Computed values

1. cubic perovskite BaMoO3 (space group Pm-3m): DFT (r2SCAN) lattice mismatch strain on SrTiO$_3$(001) (best symmetry-preserving match) 3.6 %, MCIA on SrTiO$_3$(001) (mismatch ≤ 2%) 153 Å², misfit strain for the best simple symmetry-preserving match to SrTiO$_3$(001) 3.65 %, in-plane strain for the best simple epitaxial match to (001)-oriented SrTiO$_3$ 3.6 %